Calculations on Ba4Ga4AlSi3 (I-42m) with vdW-DF2 (remark: doubtful: it includes the strain energy of another functional's geometry) yield a heat of formation of -0.25 eV atom⁻¹.